DFT results

| formula | symmetry | theory | remark | result |
|---|---|---|---|---|
| SCl$_4$ (sulfur(IV) chloride) | P2/c | hybrid DFT (HSE06) | - | computed lowest direct bandgap 3.55 eV |
| HgMoO$_4$ (mercuric molybdate) | I4$_1$/a | hybrid DFT (HSE06) | - | computed lowest direct bandgap 3.18 eV |
| LuNbO$_6$Ti | P3 | hybrid DFT (HSE06) | - | computed lowest direct bandgap 5.10 eV; crystallographic density D$_x$ 6.27 g/cm^3; E$_{compound}$ − E$_{competing}$ phases 37 meV per atom |
| NdTaO$_4$ (neodymium orthotantalate) | P2/c | hybrid DFT (HSE06) | 4f levels left out | computed lowest direct bandgap 5.96 eV |